Calculated properties

When a C atom (in C4F6; bonded to 2 F and C) of reacted hexafluorobutadiene (turned into C5H3F6 (with CH3 from the slab, on Si)) on (101) face of alpha-cristobalite SiO2 with 2.4 O-bound trimethylsilyl groups and 2.4 OH groups per square nanometre (adsorbed at an areal density of 0.61/nm²) is calculated with HSE06 ΔSCF on r²SCAN+rVV10 geometries (remark: its lab check passed, but had no case like this; one of several forms of this termination; other products may be lower), the C 1s core-level binding energy (CLBE, from the surface's pre-adsorption vacuum level, aligned to one measured peak) is 294.61 eV.